compound, symmetry, case, theory, remark, result
Mg4GaSn, P4/mmm, "(101) surface, 15.2 Å film", GGA-PBEsol, -, vacuum work function 3.7 eV
AuGaS2, No. 9, "substitutional Ge impurity at the Ga site, 1 out of 8", HSE, -, theoretical largest eigenvalue gap in the neighborhood of the Fermi level 0.720 eV; theoretical HOMO-LUMO gap 0.720 eV; total magnetization of the cell 1 μB; maximum atom-resolved spin moment 0.176 μB
TaFePt14, No. 123, "neutral N interstitial, supercell of 32 atoms", GGA-PBEsol, -, electronic density of states near the Fermi level (within about 0.4 eV) 0.995 states/eV per atom; spin polarization P close to the Fermi level -2.73 %; total magnetization of the cell 8.361 μB; maximum atom-resolved spin moment 3.235 μB
Ca2Ag6Zn(0001) surface, No. 164, slab thickness = 12.1 Å, HSE, doubtful, electronic density of states near the Fermi level (within about 0.2 eV) 0.239 states/eV per atom